DFT results

Q: What does PBEsol+DMFT give for Mn substituting for Hg in HgTe (F-43m) (1 in 16)?
A: The largest screened d-shell local moment in the paramagnetic phase is 4.794 μB and the maximum short-time (τ = 0) d-shell moment is 4.817 μB.